First-principles data

With PBEsol, we obtain for GaPTe2 (space group R-3m, rhombohedral) a cell volume per atom of 23.8 A^3/atom. Calculations on TiTaB4 (space group Pmma, orthorhombic) ((2+2) SL) with PBEsol yield a cell volume per atom of 8.7 A^3/atom. With HSE06, we obtain for Na3CdF6 (space group R3) a cell volume per atom of 14.4 A^3/atom. With mBEEF, we obtain for CuNaC2 (space group P4/mmm, tetragonal) (uniaxial strain ∥ [100]: +0.5%) a cell volume per atom of 17.4 A^3/atom. Calculations on CdCaK2Sb2 (space group P-4m2, tetragonal) (uniaxial strain ∥ [100]: +1.2%) with r2SCAN yield a cell volume per atom of 35.0 A^3/atom. With r2SCAN, we obtain for Mg2YNi2 (space group I4/mmm) a cell volume per atom of 18.2 A^3/atom. With PBEsol, we obtain for BiInO4 (space group Cmmm, orthorhombic) ((001) in-plane biaxial strain of -0.75%) a cell volume per atom of 13.3 A^3/atom. Calculations on Be2HgCd2Se5 (space group R3m, rhombohedral) with r2SCAN yield a cell volume per atom of 24.1 A^3/atom.